Computed values

Rb3PS4 (Pnma) by r2SCAN+SOC → valence-band spin-splitting energy 0.00 meV, linear-in-k valence-band spin-splitting parameter 0.00 eV Å, spin splitting Δ_CB 0.00 meV, coefficient α of the linear-in-k spin splitting in the conduction band 0.00 eV Å
BaLaCuO3 (Cmcm) by r2SCAN+SOC → valence-band spin-splitting energy 0.00 meV, linear-in-k valence-band spin-splitting parameter 0.00 eV Å, spin splitting Δ_CB 0.00 meV, coefficient α of the linear-in-k spin splitting in the conduction band 0.00 eV Å
Rb3KNa2Br6 (C2/m) by r2SCAN+SOC → valence-band spin-splitting energy 0.00 meV, linear-in-k valence-band spin-splitting parameter 0.00 eV Å, spin splitting Δ_CB 0.00 meV, coefficient α of the linear-in-k spin splitting in the conduction band 0.00 eV Å
H3B3O6 (Pnma) by r2SCAN+SOC → valence-band spin-splitting energy 0.00 meV, linear-in-k valence-band spin-splitting parameter 0.00 eV Å, spin splitting Δ_CB 0.00 meV, coefficient α of the linear-in-k spin splitting in the conduction band 0.00 eV Å
RbKVSe2S (C2/m) by r2SCAN+SOC → valence-band spin-splitting energy 0.00 meV, linear-in-k valence-band spin-splitting parameter 0.00 eV Å, spin splitting Δ_CB 0.00 meV, coefficient α of the linear-in-k spin splitting in the conduction band 0.00 eV Å
BaGa2As2 (P2/m) by r2SCAN+SOC → valence-band spin-splitting energy 0.00 meV, linear-in-k valence-band spin-splitting parameter 0.00 eV Å, spin splitting Δ_CB 0.00 meV, coefficient α of the linear-in-k spin splitting in the conduction band 0.00 eV Å
Cu2CdSiTeS3 (Cm) by r2SCAN+SOC → valence-band spin-splitting energy 7 meV, spin splitting Δ_CB 0.00 meV, coefficient α of the linear-in-k spin splitting in the conduction band 0.22 eV Å
Tl2BaBe2F8 (R-3m) by r2SCAN+SOC → valence-band spin-splitting energy 0.00 meV, linear-in-k valence-band spin-splitting parameter 0.00 eV Å, spin splitting Δ_CB 0.00 meV, coefficient α of the linear-in-k spin splitting in the conduction band 0.00 eV Å
Sn3(PO4)F3 (R3) by r2SCAN+SOC → valence-band spin-splitting energy 2 meV, spin splitting Δ_CB 51 meV
Cs2K2HgSb2 (R-3m) by r2SCAN+SOC → valence-band spin-splitting energy 0.00 meV, linear-in-k valence-band spin-splitting parameter 0.00 eV Å, spin splitting Δ_CB 0.00 meV, coefficient α of the linear-in-k spin splitting in the conduction band 0.00 eV Å
C12H6O2Br4 (C2) by r2SCAN+SOC → valence-band spin-splitting energy 0.00 meV, spin splitting Δ_CB 5 meV
Ag2Bi2O2SeS (P4mm) by r2SCAN+SOC → valence-band spin-splitting energy 73 meV, spin splitting Δ_CB 0.00 meV, coefficient α of the linear-in-k spin splitting in the conduction band 0.14 eV Å
BaZrS3 (Cc) by r2SCAN+SOC → valence-band spin-splitting energy 9 meV, linear-in-k valence-band spin-splitting parameter 0.40 eV Å, spin splitting Δ_CB 0.00 meV, coefficient α of the linear-in-k spin splitting in the conduction band 0.09 eV Å
Ba3Ga2TiO8 (P-3m1) by r2SCAN+SOC → valence-band spin-splitting energy 0.00 meV, linear-in-k valence-band spin-splitting parameter 0.00 eV Å, spin splitting Δ_CB 0.00 meV, coefficient α of the linear-in-k spin splitting in the conduction band 0.00 eV Å
La2Cu2O2TeS (P4mm) by r2SCAN+SOC → valence-band spin-splitting energy 0.00 meV, linear-in-k valence-band spin-splitting parameter 0.06 eV Å, spin splitting Δ_CB 0.00 meV
RbPdF5 (Imma) by r2SCAN+SOC → valence-band spin-splitting energy 0.00 meV, linear-in-k valence-band spin-splitting parameter 0.00 eV Å, spin splitting Δ_CB 0.00 meV, coefficient α of the linear-in-k spin splitting in the conduction band 0.00 eV Å
KBiSnI6 (P312) by r2SCAN+SOC → valence-band spin-splitting energy 68 meV, linear-in-k valence-band spin-splitting parameter 0.37 eV Å, spin splitting Δ_CB 35 meV, coefficient α of the linear-in-k spin splitting in the conduction band 0.51 eV Å
TlBiW2O8 (C2/c) by r2SCAN+SOC → valence-band spin-splitting energy 0.00 meV, linear-in-k valence-band spin-splitting parameter 0.00 eV Å, spin splitting Δ_CB 0.00 meV, coefficient α of the linear-in-k spin splitting in the conduction band 0.00 eV Å
hexagonal CsCdCl3 by r2SCAN+SOC → valence-band spin-splitting energy 0.00 meV, linear-in-k valence-band spin-splitting parameter 0.00 eV Å, spin splitting Δ_CB 0.00 meV, coefficient α of the linear-in-k spin splitting in the conduction band 0.00 eV Å
Cs4CaPb3F12 (Im-3m) by r2SCAN+SOC → valence-band spin-splitting energy 0.00 meV, linear-in-k valence-band spin-splitting parameter 0.00 eV Å, spin splitting Δ_CB 0.00 meV, coefficient α of the linear-in-k spin splitting in the conduction band 0.00 eV Å
C14H12Br2O2 (P-1) by r2SCAN+SOC → valence-band spin-splitting energy 0.00 meV, linear-in-k valence-band spin-splitting parameter 0.00 eV Å, spin splitting Δ_CB 0.00 meV, coefficient α of the linear-in-k spin splitting in the conduction band 0.00 eV Å
GaSnF5 (C2/c) by r2SCAN+SOC → valence-band spin-splitting energy 0.00 meV, linear-in-k valence-band spin-splitting parameter 0.00 eV Å, spin splitting Δ_CB 0.00 meV, coefficient α of the linear-in-k spin splitting in the conduction band 0.00 eV Å
Li4BeO3 (Cc) by r2SCAN+SOC → valence-band spin-splitting energy 3 meV, spin splitting Δ_CB 0.00 meV
NaRaSb (P-62m) by r2SCAN+SOC → valence-band spin-splitting energy 0.00 meV, spin splitting Δ_CB 0.00 meV